Computed values

formula; theory; remark; result
gas-phase oxidative addition of HF to Ru(C6H6) to form RuH(C6H6)F; transition-state theory with Eckart tunneling on PBE0-D3(BJ)//ωB97X-D3(BJ) (ωB97X-V for some structures); "the same calculation in ωB97M-V missed its lab check on rates; needs a change of spin, so may be far slower; may be far slower at low pressure; a path in another spin may be far faster"; "log10 of the rate constant in cm³ molecule⁻¹ s⁻¹ (100 °C, triplet path, high-pressure limit) -15.1; log10 of the rate constant in cm³ molecule⁻¹ s⁻¹ (200 °C, triplet path, high-pressure limit) -14.3; log10 of the rate constant in cm³ molecule⁻¹ s⁻¹ (300 °C, triplet path, high-pressure limit) -13.7; log10 of the rate constant in cm³ molecule⁻¹ s⁻¹ (400 °C, triplet path, high-pressure limit) -13.2"
the gas-phase protolysis SiF2(OH)2 + H2O → SiF(OH)3 + HF; transition-state theory with Eckart tunneling on r2SCAN-D4//ωB97X-D3(BJ); the same calculation in ωB97M-V missed its lab check on rates; "log10 of the rate constant in cm³ molecule⁻¹ s⁻¹ (100 °C, high-pressure limit) -25.9; log10 of the rate constant in cm³ molecule⁻¹ s⁻¹ (200 °C, high-pressure limit) -23.6; log10 of the rate constant in cm³ molecule⁻¹ s⁻¹ (300 °C, high-pressure limit) -22.0; log10 of the rate constant in cm³ molecule⁻¹ s⁻¹ (400 °C, high-pressure limit) -20.9"